Calculated properties

clean NiSi(010) (Pnma setting, b the shortest axis), Pt atom (in C8H13Pt; bonded to 7 C, and to Si of the surface) of reacted Pt(MeCp)Me3 (split into C8H13Pt (on Si) and CH3 (on Si)), adsorbate coverage of 0.89 per nm² by r²SCAN+rVV10 (remark: the thin slab distorts; the surface is metastable, as it has a lower form; other products may be lower) => shortest bond length Pt-C 2.06 Å, longest bond length Pt-C 2.42 Å, bond length Pt-Si (to the surface) 2.37 Å, height above the adsorbate-free surface's top heavy atom 2.6 Å